Computed values

Formula, Space group, Case, Functional, Result
monoclinic ICl, P2_1/c, -, "r2SCAN+rVV10 with independent particles and HSE06's gap, at long wavelengths", independent-particle birefringence Δn in the long-wavelength limit 0.592; zero-frequency IPA refractive index n(0) 2.35
orthorhombic NaOH·2H2O, Amm2, -, r2SCAN+rVV10, theoretical density 1.80 g/cm^3; decomposition energy (negative if stable) 33 meV atom⁻¹; atomization energy per atom 3.57 eV/atom
hexagonal Cd2PdMg6, P-62m, -, r²SCAN, magnetic moment per atom 0.00 μB per atom
cubic InPo, Fm-3m, -, r²SCAN, theoretical density 8.19 g/cm^3; decomposition energy (negative if stable) 91 meV atom⁻¹; atomization energy per atom 2.53 eV/atom; DOS at the Fermi level 0.44 per eV per atom
Cu2MgSnS4, I-4, -, r²SCAN, theoretical density 4.04 g/cm^3; atomization energy per atom 3.79 eV/atom
orthorhombic BaSiO3, Cmc2_1, -, HSE, theoretical minimum direct band gap 5.79 eV
CsRbPtC2, P3m1, "temperature: 300, carriers: holes, doping: 19", strained cells' stresses (r2SCAN+rVV10), longitudinal modulus M passed to AMSET 63 GPa
tetragonal Rh2ThCeSb2, P-4m2, temperature: 300, GGA-PBEsol, "lattice thermal conductivity along the most conductive direction at room temperature from the Boltzmann transport equation with PBEsol 2.38 W/(m·K); lattice thermal conductivity along the least conductive direction at room temperature (BTE, PBEsol) 2.13 W/(m·K); ratio of highest to lowest directional lattice thermal conductivity at room temperature from the Boltzmann transport equation with PBEsol 1.12; average κL at room temperature without isotope scattering (PBEsol, phonon BTE) 2.30 W/(m·K); mean relative phonon linewidth at room temperature (BTE, PBEsol) 2.9 %; interband tunnelling share of κ_lat at room temperature (Boltzmann equation, PBEsol functional) 7 %"
TiBeB, P-6m2, -, r²SCAN, V/N 9.7 Å3/atom
orthorhombic Hf2PbSrO6, Imm2, -, "a calculation of effective masses (r2SCAN on HSE06's structure, without spin-orbit coupling)", average effective mass of holes 2.27 m0; electron effective mass for density of states calculations 0.95 m0; minimum directional electron effective mass 0.43 m0; effective electron mass mn* in the direction of largest mass 0.85 m0; interband spacing to the next-higher band at the electron band edge 1.78 eV; DOS effective mass md* for holes 4.12 m0
rhombohedral FrCl3, R-3m, -, r2SCAN+rVV10, theoretical density 4.27 g/cm^3; decomposition energy (negative if stable) -24 meV atom⁻¹
orthorhombic Cu2CaNaO4, Amm2, -, rev-vdW-DF2, V/N 12.4 Å3/atom